First-principles data

[GFN1-xTB (tight binding)] tetragonal N5 Ti4 Zr1 (space group #87): atomic volume = 9.3 Å³/atom